DFT (PBEsol) gives a neutral Bi-on-Se antisite (Bi_Se) (site 2 of 4) in a sheet of BiSb3Se4Te2 (20-atom cell) (remark: doubtful) an electron work function of 4.9 eV.